{"formula": "cubic purple gold", "sg": "Fm-3m", "case": "C bound to the Al vacancy, C surrounded by 4 Al and 1 Au, with matrix Au pushed off the regular sites", "xc": "RPBE on rescaled r²SCAN geometries", "remark": "not checked against measurements", "binding energy of interstitial carbon to the vacancy excluding ZPE (positive for attraction) [eV]": 1.16, "vacancy trap binding energy for the carbon interstitial (attraction positive, r2SCAN ZPVE included) [eV]": 1.17}
{"formula": "trigonal Ni2Al3", "sg": "P-3m1", "case": "C bound to the Al vacancy, minimum-energy Al position, C coordination: 4 Ni + 1 Al", "xc": "PBEsol on rescaled r²SCAN geometries", "remark": "not checked against measurements", "binding energy of interstitial carbon to the vacancy excluding ZPE (positive for attraction) [eV]": 1.70, "vacancy trap binding energy for the carbon interstitial (attraction positive, r2SCAN ZPVE included) [eV]": 1.76}
{"formula": "hexagonal tantalum mononitride", "sg": "P-6m2", "case": "C bound to the N vacancy, C adjacent to 6 Ta", "xc": "RPBE on rescaled r²SCAN geometries", "remark": "not checked against measurements", "binding energy of interstitial carbon to the vacancy excluding ZPE (positive for attraction) [eV]": 8.74, "vacancy trap binding energy for the carbon interstitial (attraction positive, r2SCAN ZPVE included) [eV]": 8.73}
{"formula": "cubic rhodium aluminide", "sg": "Pm-3m", "case": "C bound to the Rh vacancy, 4 Al and 1 Rh around the carbon atom", "xc": "PBEsol on rescaled r²SCAN geometries", "remark": "not checked against measurements", "binding energy of interstitial carbon to the vacancy excluding ZPE (positive for attraction) [eV]": 1.19, "vacancy trap binding energy for the carbon interstitial (attraction positive, r2SCAN ZPVE included) [eV]": 1.21}
{"formula": "cubic scandium trialuminide", "sg": "Pm-3m", "case": "C bound to the Al vacancy, 3 Al and 2 Sc around the carbon atom", "xc": "PBEsol on rescaled r²SCAN geometries", "remark": "not checked against measurements", "binding energy of interstitial carbon to the vacancy excluding ZPE (positive for attraction) [eV]": 0.07, "vacancy trap binding energy for the carbon interstitial (attraction positive, r2SCAN ZPVE included) [eV]": 0.07}
{"formula": "orthorhombic titanium monosilicide", "sg": "Pnma", "case": "C bound to the Ti vacancy, 2 Si and 3 Ti around the carbon atom", "xc": "PBEsol on rescaled r²SCAN geometries", "remark": "not checked against measurements", "binding energy of interstitial carbon to the vacancy excluding ZPE (positive for attraction) [eV]": 0.43, "vacancy trap binding energy for the carbon interstitial (attraction positive, r2SCAN ZPVE included) [eV]": 0.43}
{"formula": "tetragonal dititanium nitride", "sg": "P4_2/mnm", "case": "C bound to the Ti vacancy, 6 Ti and 1 N around the carbon atom", "xc": "r²SCAN+rVV10 on rescaled r²SCAN geometries", "remark": "not checked against measurements; the lowest interstitial has a host atom off its site, which may take a high barrier to reach; in the undisturbed crystal it would dissolve less, bind to vacancies much more strongly and perhaps move faster", "binding energy of interstitial carbon to the vacancy excluding ZPE (positive for attraction) [eV]": 0.16, "vacancy trap binding energy for the carbon interstitial (attraction positive, r2SCAN ZPVE included) [eV]": 0.16}
{"formula": "tetragonal copper dialuminide", "sg": "I4/mcm", "case": "C bound to the Cu vacancy, C adjacent to 5 Al", "xc": "PBEsol on rescaled r²SCAN geometries", "remark": "not checked against measurements", "binding energy of interstitial carbon to the vacancy excluding ZPE (positive for attraction) [eV]": 0.38, "vacancy trap binding energy for the carbon interstitial (attraction positive, r2SCAN ZPVE included) [eV]": 0.38}
{"formula": "cubic tantalum metal", "sg": "Im-3m", "case": "one carbon atom captured by a single vacancy, C adjacent to 6 Ta", "xc": "r²SCAN", "remark": "not checked against measurements", "binding energy of interstitial carbon to the vacancy excluding ZPE (positive for attraction) [eV]": 0.44, "interstitial C–vacancy binding energy including zero-point energy (positive = attractive) [eV]": 0.44}
{"formula": "cubic elemental iron", "sg": "Im-3m", "case": "one carbon atom captured by a single vacancy, ferromagnetic phase, 5 Fe in the first coordination shell of C", "xc": "r²SCAN on rescaled RPBE geometries", "remark": "not checked against measurements; this functional tends to overestimate metals' moments", "binding energy of interstitial carbon to the vacancy excluding ZPE (positive for attraction) [eV]": 0.27, "vacancy trapping energy of interstitial carbon (ZPE from RPBE, positive if trapping is favorable) [eV]": 0.29}
{"formula": "OsAl", "sg": "Pm-3m", "case": "C trapped at a vacancy of Al, C next to 4 Os and 1 Al", "xc": "RPBE on rescaled r²SCAN geometries", "remark": "not checked against measurements; the lone vacancy reconstructs, with one Os atom moved from its own site to a site of Al", "binding energy of interstitial carbon to the vacancy excluding ZPE (positive for attraction) [eV]": 0.69, "vacancy trap binding energy for the carbon interstitial (attraction positive, r2SCAN ZPVE included) [eV]": 0.71}
{"formula": "TiAl3", "sg": "I4/mmm", "case": "C trapped at a vacancy of Al, the lowest of the inequivalent Al sites, C next to 2 Ti and 3 Al", "xc": "r²SCAN", "remark": "not checked against measurements", "binding energy of interstitial carbon to the vacancy excluding ZPE (positive for attraction) [eV]": 0.54, "interstitial C–vacancy binding energy including zero-point energy (positive = attractive) [eV]": 0.55}